| compound | symmetry | case | functional | remark | result |
|---|---|---|---|---|---|
| CsHf2Rh8Sb2 (cesium hafnium rhodium antimonide) | P4/mmm | - | DFT-r2SCAN | - | mean surface energy of the equilibrium shape 0.63 J/m²; share of the equilibrium shape on its main form of face 71 %; flatness of the equilibrium shape 4.68; elongation of the equilibrium shape 1; sphericity of the equilibrium shape 0.63; formation energy of a 5 nm particle -0.518 eV per atom |
| K2Ti4O9 (potassium titanium oxide) | P-3c1 | face: (0 0 1) | DFT-r2SCAN | with most of the surface rearranged | mean surface energy of the equilibrium shape 0.46 J/m²; share of the equilibrium shape on its main form of face 53 %; flatness of the equilibrium shape 2; elongation of the equilibrium shape 1; sphericity of the equilibrium shape 0.81; formation energy of a 5 nm particle -3.004 eV per atom |
| YbWO4 | Pbcn | - | DFT-r2SCAN | - | mean surface energy of the equilibrium shape 0.74 J/m²; flatness of the equilibrium shape 1.01; elongation of the equilibrium shape 1.01; sphericity of the equilibrium shape 0.89; formation energy of a 5 nm particle -2.778 eV per atom |
| La4IrCd6Sn6 | Im-3m | face: (1 0 0) | DFT-PBEsol | - | mean surface energy of the equilibrium shape 0.93 J/m²; share of the equilibrium shape on its main form of face 40 %; flatness of the equilibrium shape 1; elongation of the equilibrium shape 1; sphericity of the equilibrium shape 0.95; formation energy of a 5 nm particle -0.351 eV per atom |
| Pb4SeS3 | Pm-3m | - | r²SCAN+rVV10 | - | mean surface energy of the equilibrium shape 0.40 J/m²; share of the equilibrium shape on its main form of face 55 %; flatness of the equilibrium shape 1; elongation of the equilibrium shape 1; sphericity of the equilibrium shape 0.91; formation energy of a 5 nm particle -0.573 eV per atom |
| Ba2Cu4AlSi (barium copper aluminum silicide) | P-3m1 | - | DFT-r2SCAN | - | mean surface energy of the equilibrium shape 0.87 J/m²; share of the equilibrium shape on its main form of face 28 %; flatness of the equilibrium shape 1.1; elongation of the equilibrium shape 1; sphericity of the equilibrium shape 0.96; formation energy of a 5 nm particle -0.106 eV per atom |
| Na2Mo6Se3S3 | P-3 | - | r²SCAN+rVV10 | - | mean surface energy of the equilibrium shape 0.40 J/m²; share of the equilibrium shape on its main form of face 86 %; flatness of the equilibrium shape 1; elongation of the equilibrium shape 4.4; sphericity of the equilibrium shape 0.73; formation energy of a 5 nm particle -0.709 eV per atom |
| Li2Si4O9 | P21/c | - | DFT-r2SCAN | - | mean surface energy of the equilibrium shape 0.60 J/m²; share of the equilibrium shape on its main form of face 73 %; flatness of the equilibrium shape 5.12 |
| SrO (strontium oxide) | P21/c | - | DFT-r2SCAN | - | mean surface energy of the equilibrium shape 0.62 J/m²; share of the equilibrium shape on its main form of face 51 %; flatness of the equilibrium shape 1.88; elongation of the equilibrium shape 1.06; sphericity of the equilibrium shape 0.81; formation energy of a 5 nm particle -2.766 eV per atom |
| Ta2MoBAs | Cmcm | - | r²SCAN+rVV10 | - | mean surface energy of the equilibrium shape 1.05 J/m²; share of the equilibrium shape on its main form of face 70 %; flatness of the equilibrium shape 4.5; elongation of the equilibrium shape 1.11; sphericity of the equilibrium shape 0.63; formation energy of a 5 nm particle -0.384 eV per atom |
| GaTaW11Se6S18 | P63/mcm | - | r²SCAN+rVV10 | - | mean surface energy of the equilibrium shape 0.38 J/m²; elongation of the equilibrium shape 1 |
| La5Th3Ti4N14 (lanthanum thorium titanium nitride) | P4mm | - | DFT-r2SCAN | - | mean surface energy of the equilibrium shape 1.07 J/m²; share of the equilibrium shape on its main form of face 44 %; flatness of the equilibrium shape 1.72; elongation of the equilibrium shape 1; sphericity of the equilibrium shape 0.85; formation energy of a 5 nm particle -1.637 eV per atom |
| KNd12Co12Si12 (potassium neodymium cobalt silicide) | Cmmm | - | r²SCAN+rVV10 | - | mean surface energy of the equilibrium shape 0.50 J/m²; share of the equilibrium shape on its main form of face 77 %; flatness of the equilibrium shape 6.22; elongation of the equilibrium shape 1.03; sphericity of the equilibrium shape 0.55; formation energy of a 5 nm particle -0.457 eV per atom |
| V9S16 | C2/m | - | DFT-r2SCAN | - | mean surface energy of the equilibrium shape 0.19 J/m²; share of the equilibrium shape on its main form of face 54 %; flatness of the equilibrium shape 2.06; elongation of the equilibrium shape 1.45; sphericity of the equilibrium shape 0.76; formation energy of a 5 nm particle -1.043 eV per atom |
| Y8ThC2N4F6 | C2/m | - | DFT-r2SCAN | - | mean surface energy of the equilibrium shape 0.56 J/m²; share of the equilibrium shape on its main form of face 61 %; flatness of the equilibrium shape 3.97; elongation of the equilibrium shape 1.09; sphericity of the equilibrium shape 0.64; formation energy of a 5 nm particle -2.468 eV per atom |
| CsMg4P3 (cesium magnesium phosphide) | P4/mmm | - | r²SCAN+rVV10 | - | mean surface energy of the equilibrium shape 0.56 J/m²; share of the equilibrium shape on its main form of face 57 %; flatness of the equilibrium shape 2.07; elongation of the equilibrium shape 1; sphericity of the equilibrium shape 0.84; formation energy of a 5 nm particle -0.689 eV per atom |